First-principles data

a-HfO2 surface, F surface density 6.7 nm⁻², reaction Hf(py)* + pyridine(g) → Hf(py)2* (py = pyridine) at a top Hf atom (originally bonded to 5 F and 1 O), 1.19 nm² supercell | rev-vdW-DF2//r2SCAN+rVV10 (remark: not checked against measurements; a state may be metastable; one patch of a glass that a learned potential made; the surface is metastable, as it has a lower form) | reaction energy for uptake of the ligand: -1.10 eV
amorphous SiO2 with 4.1 OH per nm², band of the bend of OH bonded to Si (mixed with the rock of CH3 bonded to N; the highest in wavenumber of 3 such; one mode per cell) at the reacting site before the step O-H* + O-SiMe2(NMe2)* → (O)2SiMe2* + HNMe2 (earlier: SiMe2(NMe2)2 binds at O-H and loses NMe2 as HNMe2), 1.5 nm² cell | rev-vdW-DF2 (remark: such values missed their lab check in r2SCAN+rVV10; one small patch, and a learned potential made the glass) | harmonic vibrational wavenumber ν̃: 1119 1/cm
bare Ru(0001), (cyclopentadienyl)tris(dimethylamido)hafnium adsorbed on a full inhibitor layer of methanesulfonic acid (bound by MeSO3H → CH3SO3* + ½ H2; 5.7 per nm²), less one molecule per cell,, 1.57 nm² cell | r2SCAN+rVV10 (remark: not checked against measurements) | molecular E_ads, negative for exothermic adsorption: -0.72 eV
gas-phase dissociation BH2Ph → BHPh + H | CCSD(T)//ωB97X-D3(BJ) (remark: not checked against measurements) | bond dissociation energy (BDE) at 0 K: 4.50 eV
gaseous CF3OCF=CF2⁺, doublet, cation of: perfluoro(methyl vinyl ether) | ωB97X-D3(BJ) | shortest carbon–fluorine bond length: 1.270 Å | longest bonded C–F distance: 1.304 Å | length of the C-C bond: 1.414 Å | shortest carbon–oxygen bond length: 1.278 Å | longest bonded C–O distance: 1.495 Å
cyclo[CCH(O)CH2CH2CCHCH2CH2] adsorbed on Rh(111) | rev-vdW-DF2 | net QTAIM charge on the adsorbate: -0.68 e | change in work function due to adsorption of one adsorbate per 1.01 nm²: -1.06 eV | wavenumber of the stiffest harmonic adsorbate mode: 2998 1/cm
gas-phase dissociative electron attachment e⁻ + AlMe3(NCMe) → AlMe2(NCMe) + CH3⁻, NCMe: acetonitrile | CCSD(T)//ωB97X-D3(BJ) (remark: not checked against measurements) | Eth (thermochemical, 0 K): 3.19 eV
AlN (aluminum nitride) (#186), C replacing Al at the I1 fault, (0001) plane,, net charge +1 e | DFT (r2SCAN) | Bader charge on C at the site closest to the fault plane: 0.99 e | nearest-neighbour distance of C at the site closest to the fault plane: 1.58 Å | net atomic charge of C from Bader analysis, far from the fault: 1.00 e | dNN(C) far from the fault: 1.562 Å